At the r2SCAN+rVV10 level, a freestanding ZrO2 membrane with (111) faces and 8 cation layers, derived from the polar oIII polymorph (Pca2_1) (polar axis c, with 1 × (F⁻ added on the positive face and O replaced by F on the negative face) per 46 Å² cell) (remark: the same calculation in HSE06 missed its lab check; the k-mesh can miss a band edge) shows an ionization energy from the bulk VBM at the positive polar surface of 7.41 eV and a bulk-referenced IP on the negative side of the polarization of 7.12 eV. According to r2SCAN+rVV10, a t-Hf0.5Zr0.5O2 (110) slab in vacuum (P42/nmc, 6 cation layers) (indexed on a 3.6 × 3.6 × 5.2 Å cell, Hf and Zr in alternate planes, with 1 HF taken up on each face per 26 Å² cell) (remark: not checked against measurements; it may have no barrier to the lower form; sensitive to the arrangement of H; only metastable; the k-mesh can miss a band edge) has a two-surface average ionization energy (IE) of 7.74 eV, an electron affinity χ (two-surface average) of 3.46 eV and a calculated band gap (counting any surface states) of 4.27 eV. At the HSE06 on r2SCAN+rVV10 geometries level, an isolated slab of 6 cation layers cleaved from bulk rutile GeO2 (P42/mnm) along the (001) plane (bare) (remark: not checked against measurements; the k-mesh can miss a band edge) shows a two-surface average ionization energy (IE) of 8.21 eV, an electron affinity χ (two-surface average) of 5.64 eV and a calculated band gap (counting any surface states) of 2.57 eV. According to one-shot HSE06 on r2SCAN+rVV10 orbitals and geometries, a free-standing brookite TiO2(100) slab with 6 cation layers (indexed on a 9.2 × 5.4 × 5.1 Å cell, with 1 × (O replaced by 2 F) on each face per 28 Å² cell) (remark: not checked against measurements; the k-mesh can miss a band edge) has a two-surface average ionization energy (IE) of 9.50 eV. At the one-shot HSE06 on r2SCAN+rVV10 orbitals and geometries level, a freestanding HfO2 membrane with (110) faces and 8 cation layers, derived from the polar oIII polymorph (Pca2_1) (polar axis c, with 3 HCl taken up on each face per 36 Å² cell) (remark: this method missed its lab check; some molecules are loosely bound and turn easily; sensitive to the arrangement of H; the k-mesh can miss a band edge) shows an ionisation energy from the bulk band edge (face with the higher vacuum level) of 9.45 eV and an ionization energy from the bulk VBM at the surface with the lower vacuum level of 9.28 eV. At the r2SCAN+rVV10 level, a free-standing θ-Al2O3(001) slab (C2/m) with 2 cation layers (indexed on a 11.8 × 2.9 × 5.6 Å cell, bare) (remark: not checked against measurements; the film left that phase as it relaxed, and what it became depends on the search; the k-mesh can miss a band edge) shows a two-surface average ionization energy (IE) of 6.84 eV, an electron affinity χ (two-surface average) of 3.02 eV and a calculated band gap (counting any surface states) of 3.83 eV.